First-principles data

Calculations on a tantalum–strontium defect pair (Ta(Zr)–Sr(Zr)) in monoclinic ZrO2 (space group P21/c, #14) (charge 0, spin 1/2, about C1 symmetry, nucleus: O with 1 O at 2.09 Å and 4 Zr at 2.22 to 2.47 Å, 2.09 Å from the atom with the most spin) with HSE06 hybrid DFT (remark: this charge is never the stable one) yield a p-orbital spin population in the atom's PAW sphere of 0.369 electrons.
With rev-vdW-DF2, we obtain for an ordered monolayer of the alkyne C8H6 (R-C≡CH → RCC* + ½ H2, R = phenyl) on clean Ni(111) (areal density 3.21 nm⁻², 1-molecule supercell) an avg. no. of bonds to substrate of 6 per molecule and a mean bonding distance between carbon in the molecule and nickel in the surface of 1.99 Å.
With transition-state theory on rev-vdW-DF2//r2SCAN+rVV10, we obtain for the reaction Ga(CH3)3(g) + H* → Ga(CH3)2* + CH4(g) (exchange with a surface group; the two bonds swap partners) at a surface Ge atom on Ge(111):H (slab model with a 1.25 nm² lateral cell) (remark: not checked against measurements) a lg(r/s⁻¹) per free surface site, gas → TS, 1 Torr, 300 °C of -5.0, a lg(r/s⁻¹) per free surface site, gas → TS, 1 Torr, 400 °C of -4.2, a lg(r/s⁻¹) per free surface site, gas → TS, 1 Torr, 500 °C of -3.6, a log10 of the rate constant in s⁻¹ from the adsorbed state at 300 °C of 4.0, a log10 of the rate constant in s⁻¹ from the adsorbed state at 400 °C of 5.1 and a log10 of the rate constant in s⁻¹ from the adsorbed state at 500 °C of 6.0.
With ωB97M-V/SMD//B3LYP-D4, we obtain for the wet-etch step in which H3PO4 in water breaks the Ga-N bond of the GaN cluster model GaCl2(H2O)-NH2 (3 additional explicit waters, etchant concentration 1 mol/L, via initial coordination of the entering group to the metal) (remark: this method missed its lab check; includes the metal's uptake of water; the metal may hold too few waters) a Gibbs free energy of association of the separated reactants into the reactant complex at 25 °C of 4.9 kJ mol⁻¹, a free energy at 25 °C of the intermediate with the bond unbroken and a new non-aqua ligand on the metal centre, relative to the isolated reactants of -11.6 kJ mol⁻¹ and a ΔG_TS2 relative to the free reactants (Ga-N breaking, T = 25 °C) of 39.0 kJ mol⁻¹.